DFT results

Pb2ZrTiO6 (space group R3m, rhombohedral), substitutional Ag impurity at the Zr site (Ag_Zr), with the pure elements as reservoirs | rev-vdW-DF2 with HSE06 band edges (remark: not checked against measurements) | formation energy ΔE_f with the Fermi level at the center of the bandgap 8.84 eV | most stable charge state with the Fermi level at midgap -3 e
Al4Sb3As (space group P-43m), interstitial Cu, an ordered alloy, with the pure elements as reservoirs | r²SCAN+rVV10 with HSE06 band edges (remark: a lower state may be missing; not checked against measurements) | formation energy ΔE_f with the Fermi level at the center of the bandgap 1.16 eV | most stable charge state with the Fermi level at midgap 1 e
Al8SbAs7 (space group F-43m), interstitial Ru, an ordered alloy, with the pure elements as reservoirs | rev-vdW-DF2 with HSE06 band edges (remark: a lower state may be missing; not checked against measurements) | formation energy ΔE_f with the Fermi level at the center of the bandgap 2.25 eV | most stable charge state with the Fermi level at midgap 1 e
HfZrO4 (space group P21, monoclinic), substitutional Se impurity at the O site (Se_O), an ordered alloy, on the 2a site with 2 Zr + 1 Hf + 1 O neighbours at a mean 2.21 Å, with the pure elements as reservoirs | rev-vdW-DF2 with HSE06 band edges (remark: not checked against measurements) | formation energy ΔE_f with the Fermi level at the center of the bandgap 6.63 eV | most stable charge state with the Fermi level at midgap 0.00 e